Computed values

Calculations on tricarbonyl(2,3-dimethylbutadiene)ruthenium adsorbed on a full inhibitor layer of bis(dimethylamino)dimethylsilane (bound by SiMe2(NMe2)2 → SiC6H17N2* + ½ H2; 1.9 per nm²), less one molecule per cell, on clean Ru(0001) surface (1.57 nm² cell) with r2SCAN+rVV10 yield a d(C_ads–Ru_surf), shortest of 1.93 Å, a h(Ru) of the precursor above the uppermost heavy atom of the unperturbed layer of -2.4 Å and a net Bader charge on the adsorbed molecule of -1.70 e.